C14H8AuFeN7 [C2/m]
functional: r2SCAN+rVV10
density: 2.51 g/cm³

Mg3Pd4Y2 [P-3m1]
functional: r2SCAN
remark: elastically unstable
density: 6.48 g/cm³

Al4Ca2GePt3 [P-4m2]
functional: r2SCAN
density: 7.43 g/cm³

RhPdCuSb [F-43m]
functional: r2SCAN
remark: elastically unstable
density: 10.8 g/cm³

SrCaSiS4 [P21/m]
functional: r2SCAN
density: 2.86 g/cm³

Au7Ba2Pd [P-4m2]
functional: r2SCAN
density: 12.4 g/cm³

C10H8Hg2N6S4 [C2/c]
functional: r2SCAN+rVV10
density: 2.97 g/cm³

RhSb2Y [P4/nmm]
functional: r2SCAN
density: 7.85 g/cm³

GaLa3Zn [Fmmm]
functional: r2SCAN
density: 6.44 g/cm³

CaFeO5Si [C2/c]
functional: r2SCAN+U
remark: elastically unstable
density: 3.81 g/cm³

Ba2Ga2Ir [R-3m]
functional: r2SCAN+rVV10
density: 6.50 g/cm³

Sr2ZrGeS5 [Cmc21]
functional: r2SCAN
density: 3.74 g/cm³

Ca5P3H [P63/mcm]
functional: r2SCAN
density: 2.53 g/cm³

SrO2 [Immm]
functional: r2SCAN
remark: elastically unstable
density: 4.35 g/cm³
measured: SrO2 (tetragonal, I4/mmm): density 4.78 g/cm³ (298 K)

Ba3IrLaO9Ru [P63mc]
functional: r2SCAN
density: 7.11 g/cm³

Bi2S5Zr [Cmcm]
functional: r2SCAN+rVV10
density: 4.93 g/cm³

PtSn2Y [Cmcm]
functional: r2SCAN
density: 9.15 g/cm³

AuBa2Sr [Cmcm]
functional: r2SCAN
density: 5.03 g/cm³

BaO12Pd6 [C2/m]
functional: r2SCAN
density: 6.85 g/cm³

Co4Ir4Ni [I4/mmm]
functional: r2SCAN
density: 15.8 g/cm³

ordered Ba0.4Sr0.6 [R-3m]
functional: r2SCAN
density: 2.93 g/cm³

calcium diselenite [C2/c]
functional: r2SCAN
density: 3.62 g/cm³

InMo4S8 [F-43m]
functional: r2SCAN
density: 5.11 g/cm³

CuGe4Pt3Sr2 [P-4m2]
functional: r2SCAN
density: 9.51 g/cm³